Ti2AlN [P63/mmc], interstitial W by r²SCAN → local magnetic moment on W 0.0 μ_B, V_rel 14.8 Å3, minimum W-Al distance 2.38 Å, minimum W-Ti distance 2.61 Å
pentatitanium trisilicide [No. 193], W_Ti, lowest-energy inequivalent site by r²SCAN → local magnetic moment on W 0.0 μ_B, V_rel -1.6 Å3, minimum W-Ti distance 2.55 Å, minimum W-Si distance 2.61 Å
copper [No. 225], W solute atom at the (100) surface, unreconstructed vicinal (9 -1 1) surface, steps along [011], terrace width 11.4 Å, one W per 7.6 Å of step length, W adatom attached to the step by r2SCAN+rVV10 on rescaled PBEsol geometries (remark: relaxed with another moment than this method's) → local magnetic moment on W 2.2 μ_B
Mo [Im-3m], solute W on the (110) surface, unreconstructed, with the step along [1-11], on the vicinal (5 4 -1) surface with terraces 11.5 Å wide, one W per 8.1 Å of step, with W in place of a step-edge Mo atom by PBEsol → local magnetic moment on W 0.0 μ_B